Compound, Symmetry, Case, Theory, Remark, Result
InSnCrF6, "P3, trigonal", -, r²SCAN+rVV10, doubtful, lowest Γ-point phonon frequency excluding acoustic modes (imaginary reported as negative) 38.90 cm^-1
RbAgSb2S4, "C2, monoclinic", using the RbKSb2S4 cell parameters, PBEsol, "doubtful: a control may not isolate what it is meant to, or may not be quite as described", lowest Γ-point phonon frequency excluding acoustic modes (imaginary reported as negative) -78.31 cm^-1
ordered Al1.5Ga0.5O3, "Pc, monoclinic", +2% axial strain along [010] at fixed cross-section, PBEsol, -, lowest Γ-point phonon frequency excluding acoustic modes (imaginary reported as negative) 158.2 cm^-1; mean clamped-ion dielectric constant 3.773; directionally averaged long-wavelength refractive index 1.942
MgCdZn2S4, "P-42m, tetragonal", -2% biaxial strain parallel to (001), HSE06, -, lowest Γ-point phonon frequency excluding acoustic modes (imaginary reported as negative) 71.26 cm^-1